With r2SCAN shifted to the HSE06 gap, we obtain for F3 N1 Zn3 (space group Pm-3m, no. 221) a n(0) of 1.88, an ion-clamped dielectric constant of 3.54, a refractive index at 589 nm of 1.92, an Abbe's number of 31, an energy at which direct absorption first reaches 1 per micrometre of 4.49 eV and a calculated excess of the optical onset over the energy gap of 1.54 eV.

Calculations on Ga2 Y3 Zn4 (space group C2/m, no. 12) with r2SCAN meta-GGA yield a CIELAB lightness L* of 73, a CIE a* of 8, a CIELAB b* (+ yellow, − blue) of 11 and a CIELAB chroma C* of 13.

With r2SCAN meta-GGA, we obtain for Cr6 Fe1 Mn1 (space group P4/mmm, no. 123) an occupation n_3d per Cr atom of 5.1, an occupied Cr 3d band center relative to the Fermi level of -2.81 eV, an occupation n_3d per Mn atom of 5.6, an occupied Mn 3d band center relative to the Fermi level of -3.57 eV, an occupation n_3d per Fe atom of 6.7 and an occupied Fe 3d band center relative to the Fermi level of -2.76 eV.

Calculations on Cl1 Pt1 Se1 (space group P4_2/mmc, no. 131) with r2SCAN meta-GGA yield an Im ε_inter at ħω = 0.5 eV of 2.5, an Im ε_inter at ħω = 0.75 eV of 0.68, an Im ε_inter at ħω = 1 eV of 0.54, an Im ε_inter at ħω = 1.25 eV of 0.38, an Im ε_inter at ħω = 1.5 eV of 0.26 and an Im ε_inter at ħω = 2 eV of 0.32.